DFT results

hydroxylated monoclinic ZrO2(-111) surface (4.5 bridging OH/nm²), surface O atom (bonded to 3 Zr, and to Hf of the adsorbate; 0.8 Å below the adsorbate-free surface's top heavy atom) beside intact adsorbed Hf(NMe2)4, 0.75 nm⁻² coverage by r²SCAN+rVV10 (remark: a bond of the surface opens) => shortest bond length O-Zr 2.20 Å, longest bond length O-Zr 2.30 Å, bond length O-Hf (to the adsorbate) 2.23 Å